Simulation summary

We ran scalar-relativistic r2SCAN on an isolated pair of neutral La and Ta atoms (lowest electronic state found) and found that its highest occupied orbital energy (1.5 Å apart) is -3.68 eV, its highest occupied orbital energy (1.6 Å apart) is -3.55 eV, its highest occupied orbital energy (1.8 Å apart) is -2.99 eV, its highest occupied orbital energy (2 Å apart) is -3.11 eV and its highest occupied orbital energy (2.2 Å apart) is -3.32 eV. We ran rev-vdW-DF2//r2SCAN+rVV10 on the reaction [C2H3O2]* + Ru(C6H6)(chd) → [C2H3O2]Ru(C6H6)* + chd (Ru(C6H6)(chd) = (benzene)(1,3-cyclohexadiene)ruthenium) at a full inhibitor layer of acetic acid (bound by AcOH + OH* → C2H3O2* + H2O; 0.7 per nm²) on amorphous SiO2 with a methylated surface, used as a model of SiOCH, having 2.8 Si-CH3 and 1.4 OH per square nanometer (1.45 nm² cell) (remark: not checked against measurements; one patch of a glass that a learned potential made; the separated products may be too high; the slab may have a lower form) and found that its reaction energy (from the separated reactants to the separated products) is 3.20 eV. We ran DFT-r2SCAN on a Zr monovacancy in Al3 Zr4 [P6/mmm] (site of multiplicity 2 and symmetry -6m2) and found that its relaxation volume (112-site supercell) is -3.9 Å³. We ran PBEsol on HSE06 geometries on a La atom occupying a Hf lattice site neighboring an O monovacancy in m-hafnium(IV) oxide (charge -2, spin 1/2, on the O site with 3 Hf at a mean 2.08 Å, about C1 symmetry) and found that its net spin on all the Hf atoms is 0.60 electrons, its net spin on all the La atoms is 0.04 electrons and its net spin on all the O atoms is 0.36 electrons. We ran HSE06 on r2SCAN geometries on a Ga atom (bonded to 4 O; 3.36 Å from the defect) at an O vacancy holding two H (charge +2; as one H on metal and a hydroxyl; the missing O was bonded to 2 Ga and 1 Zn; nearest metals Ga at 1.8 Å, Zn at 2.0 Å, Ga at 2.7 Å, Zn at 3.1 Å and Zn at 3.6 Å) in low-density non-crystalline InGaZnO4 (mass density 5.24 g/cm³) (remark: such values missed their lab check; a learned potential made the glass; the sign means little, as η is near 1) and found that its quadrupole coupling C_Q of ⁷¹Ga is 19.2 MHz. When a Zn atom (bonded to 4 O; 2.77 Å from the defect) at interstitial H (charge +1; as a hydroxyl; nearest metals Ga at 2.4 Å, Zn at 2.5 Å, Zn at 2.8 Å, Zn at 2.9 Å and Zn at 2.9 Å) in amorphous oxide with a metal composition of In:Ga:Zn = 1:3:2 is calculated with DFT-r2SCAN (remark: such values missed their lab check; a learned potential made the glass), the quadrupole coupling C_Q of ⁶⁷Zn is 25.1 MHz and the field-gradient asymmetry η is 0.31. We ran r2SCAN+rVV10 on Cu6 cluster adsorbed on clean ZrN(100) (lowest heaped or upright form) and found that its shortest Cu-Cu distance within the cluster is 2.35 Å, its shortest distance to a surface N atom is 1.97 Å, its net Bader charge on the cluster is -1.07 e, its net Hirshfeld spin moment on the cluster is 0.0 μB and its adhesion energy against the free cluster frozen in this shape (positive if bound) is 8.04 eV. We ran LAK on r2SCAN geometries on the monoclinic β polymorph of Ga2O3 (C2/m) with O-site I doping (site fraction 2.78%, dopant density 1.6×10²¹/cm³) (periodic array of neutral dopants, site beside 3 Ga (1 of them tetrahedral), at the undoped r2SCAN lattice, no spin-orbit coupling) (remark: not checked against measurements; forms that distort the whole host were lower) and found that its band velocity relative to the undoped band's (corrected for the array's band folding, at the Fermi surface) is 1, its spectral weight kept by the unfolded band (at the Fermi surface) is 88 %, its share of the band on I (at the Fermi surface) is 1.8 % and its share of the band on the replaced atom before doping (at the Fermi surface) is 1.4 %. We ran ωB97X-D3(BJ) on gaseous AsO2I⁺ (doublet, cation of: iododioxoarsenic) and found that its Hirshfeld charge on the As atom is 0.75 e, its least positive Hirshfeld charge on one O atom is -0.20 e, its most positive Hirshfeld charge on one O atom is 0.00 e, its Hirshfeld charge on the I atom is 0.45 e, its Hirshfeld spin population on the As atom is 0.03 and its lowest Hirshfeld spin population on one O atom is 0.01. When atomic F adsorbed on Al-terminated γ-TiAl(110) is calculated with rev-vdW-DF2, the shortest bond from adsorbate F to surface Al is 1.89 Å. When the reaction Zn(dmap)* → Zn* + dmap* on Cu(111) (dmap: 1-dimethylamino-2-propoxide) is calculated with harmonic transition-state theory on RPBE//rev-vdW-DF2, the log10 of the forward rate constant in s⁻¹ (200 °C) is 2.6, the log10 of the forward rate constant in s⁻¹ (300 °C) is 4.4, the log10 of the forward rate constant in s⁻¹ (400 °C) is 5.6 and the log10 of the backward rate constant in s⁻¹ (300 °C, per site at unit coverages) is 12.4. We ran DFT (LDA) on Pca21-phase ZrO2 doped with 6.25% Gd and 3.12% Ti (cation-site basis) and containing 1.56% compensating O vacancies (O-site basis) (stress-free, one quasi-random Zr29Gd2TiO63 cell) (remark: not checked against measurements; uncertain, as one strain is very soft) and found that its Hill bulk modulus is 221 GPa and its Hill shear modulus is 98 GPa.